Calculated properties

formula & system & theory & remark & result \\
\hline
In-Ga-O in the amorphous phase (In:Ga at. ratio 1:5) & Ga atom (bonded to 5 O; 2.76 Å from the defect) (the lower in coupling of 2 such) at interstitial H (charge -1; as a hydroxyl; nearest metals Ga at 2.6 Å, Ga at 2.6 Å, Ga at 2.8 Å, Ga at 2.8 Å and In at 3.0 Å) & LAK on r2SCAN geometries & such values missed their lab check; a learned potential made the glass; the structure isn't a minimum in HSE06; metals trap two of the electrons, and in HSE06 such forms are almost never as stable as charge +1; includes a lasting rearrangement of the glass & ⁷¹Ga C_Q -18.3 MHz \\
Ga-Zn-O in the amorphous phase (Ga:Zn at. ratio 5:1) & Ga atom (bonded to 4 O at 1.82 to 1.86 Å) (the 2nd highest in coupling of 3 such), defect-free, quenched sample 3 & r²SCAN & such values missed their lab check; a learned potential made the glass; the sign means little, as η is near 1 & ⁷¹Ga C_Q 14.6 MHz; EFG asymmetry parameter η 0.90 \\
Ga-Zn-O in the amorphous phase (Ga:Zn at. ratio 2:1) & Ga atom (with a share of the trapped electrons; neighbours O at 1.86, 1.94 and 1.95 Å; nearest metal Ga at 2.53 Å; 1.42 Å from the defect) at an O vacancy with one H 2.6 Å away (charge -1; as H on metal; the missing O was bonded to 3 Ga; the metals nearest to the vacant site are Ga at 1.4 Å, Ga at 1.6 Å, Ga at 2.2 Å, Ga at 3.4 Å and Zn at 3.4 Å) & r²SCAN & such values missed their lab check; a learned potential made the glass; metals trap two of the electrons & ⁷¹Ga C_Q -23.9 MHz; EFG asymmetry parameter η 0.60 \\
amorphous Ga2O3 & Ga atom (bonded to 4 O at 1.80 to 1.90 Å) (the lower in coupling of 2 such), defect-free, quenched sample 8 & r²SCAN & such values missed their lab check; a learned potential made the glass; the sign means little, as η is near 1 & ⁷¹Ga C_Q 18.4 MHz; EFG asymmetry parameter η 0.94 \\
In-Ga-O in the amorphous phase (In:Ga at. ratio 1:2) & Ga atom (bonded to 4 O; 3.89 Å from the defect) at interstitial H (charge -1; as H on metal; nearest metals Ga at 1.7 Å, In at 1.9 Å, In at 2.4 Å, Ga at 2.9 Å and Ga at 3.4 Å) & r²SCAN & such values missed their lab check; a learned potential made the glass; usually not the lowest form at this charge; the sign means little, as η is near 1 & ⁷¹Ga C_Q 11.8 MHz; EFG asymmetry parameter η 1 \\
amorphous In-Ga-Zn oxide (In:Ga:Zn = 1:4:1) & Ga atom (bonded to 4 O at 1.83 to 1.89 Å) (the higher in coupling of 2 such), defect-free, quenched sample 3 & HSE06 on r2SCAN geometries & such values missed their lab check; a learned potential made the glass & ⁷¹Ga C_Q -13.1 MHz \\
amorphous phase of In-Ga-Zn-O with 2:3:1 cation stoichiometry & Ga atom (bonded to 4 O; 3.36 Å from the defect) at an O vacancy with one H 2.5 Å away (charge -1; as H on metal; the missing O was bonded to 2 Ga and 1 Zn; the metals nearest to the vacant site are Ga at 1.4 Å, Zn at 1.6 Å, Ga at 2.9 Å, Ga at 3.4 Å and Zn at 3.4 Å) & r²SCAN & such values missed their lab check; a learned potential made the glass; metals trap two of the electrons, and in HSE06 such forms are almost never as stable as charge +1 & ⁷¹Ga C_Q -17.6 MHz; EFG asymmetry parameter η 0.18 \\
Ga-Zn-O in the amorphous phase (Ga:Zn at. ratio 1:1) & Ga atom (bonded to 4 O; 2.59 Å from the defect) at interstitial H (charge +1; as a hydroxyl; nearest metals Ga at 2.4 Å, Ga at 2.5 Å, Ga at 2.6 Å, Zn at 2.9 Å and Zn at 3.1 Å) & LAK on r2SCAN geometries & such values missed their lab check; a learned potential made the glass; includes a lasting rearrangement of the glass & ⁷¹Ga C_Q -15.0 MHz \\
amorphous phase of In-Ga-Zn-O with 3:2:1 cation stoichiometry & Ga atom (bonded to 4 O; 3.76 Å from the defect) at an O vacancy holding one H (charge -1; as H on metal; the missing O was bonded to 2 In and 2 Ga; nearest metals Ga at 1.6 Å, In at 2.1 Å, Ga at 2.2 Å, In at 2.8 Å and Zn at 3.4 Å) & r²SCAN & such values missed their lab check; a learned potential made the glass; it may ionize in a larger cell; metals trap two of the electrons, and in HSE06 such forms are almost never as stable as charge +1 & ⁷¹Ga C_Q 16.3 MHz; EFG asymmetry parameter η 0.41 \\